Calculated properties

compound & space group & functional & result \\
\hline
tetragonal Au4 Sc5 Sn1 & P4/mmm & DFT-r2SCAN & μ_0M_s 0.018 T; spin polarization at E$_{F}$ 16 % \\
orthorhombic Ba2 Mg1 Sr5 & Pbam & DFT-r2SCAN & μ_0M_s 0.003 T; spin polarization at E$_{F}$ -29 % \\
tetragonal La1 Ni12 & I4/mmm & DFT-r2SCAN & μ_0M_s 0.52 T; spin polarization at E$_{F}$ -70 % \\
orthorhombic Ni5 Pd1 Pt6 & Cmmm & DFT-r2SCAN & μ_0M_s 0.51 T; spin polarization at E$_{F}$ -57 % \\
orthorhombic Fe5 Ir1 Ni6 & Immm & DFT-r2SCAN & μ_0M_s 1.65 T; spin polarization at E$_{F}$ -42 % \\
orthorhombic Co1 Sb1 Y1 & Pnma & DFT-r2SCAN & μ_0M_s 0.19 T; spin polarization at E$_{F}$ 8 % \\
monoclinic Co4 Cu1 Ni8 & C2/m & DFT-r2SCAN & μ_0M_s 1.13 T; spin polarization at E$_{F}$ -69 % \\
monoclinic Fe1 O8 V3 & C2 & r²SCAN+U & μ_0M_s 0.13 T \\
C18H24CuN6O10 & P-1 & r²SCAN+rVV10 & μ_0M_s 0.023 T \\
monoclinic Am1 Ge1 O8 P2 & C2/m & DFT-r2SCAN & μ_0M_s 0.55 T \\
monoclinic Cs2 S6 Ti1 U2 & C2/m & r²SCAN+rVV10 & μ_0M_s 0.22 T; spin polarization at E$_{F}$ 100 % \\
orthorhombic As1 Pt1 Rb2 & Cmcm & r²SCAN+rVV10 & μ_0M_s 0.051 T; spin polarization at E$_{F}$ -42 % \\
SrMg3Pd2 & P6/mmm & DFT-r2SCAN & μ_0M_s 0.036 T; spin polarization at E$_{F}$ 4 % \\
La4InBiN & Cmcm & r²SCAN+rVV10 & μ_0M_s 0.022 T; spin polarization at E$_{F}$ 43 % \\
triclinic Cu1 H12 N4 O8 Re2 & P$\bar{1}$ & r²SCAN+rVV10 & μ_0M_s 0.043 T \\
monoclinic Fe4 Pd3 Pt2 & C2/m & DFT-r2SCAN & μ_0M_s 1.34 T; spin polarization at E$_{F}$ -68 % \\